Simulation summary

1. glassy InGaZnO4, H atom (of a hydroxyl; nearest O at 0.994 and 1.64 Å; its O has Zn at 2.00 Å (which has 5 O), Zn at 2.07 Å (4 O), In at 2.16 Å (6 O)) at interstitial H (charge +1; as a hydroxyl; nearest metals Zn at 2.3 Å, Zn at 2.4 Å, Zn at 2.5 Å, In at 2.5 Å and In at 2.7 Å): HSE06 on r²SCAN geometries (remark: such values missed their lab check, which had only other elements; a learned potential made the glass) quadrupole coupling C_Q of ²H 0.201 MHz, field-gradient asymmetry η 0.04